DFT results

HSE06 run on Y5Si3C in P63/mcm, r2SCAN structure finished: mean Fermi velocity vF = 2.76 ×10⁵ m/s